Calculated properties

r2SCAN gives Mg substituting for Co in D019 WCo3 (P63/mmc) (1 in 18) an average DOS within approximately ±0.4 eV of the Fermi level of 0.627 states/eV per atom, a spin polarisation of the electronic states near the Fermi level of 0.91 %, a net magnetic moment of the simulation cell (spin only) of 7.565 μ_B and a highest spin magnetic moment among all atomic sites of 1.003 μ_B.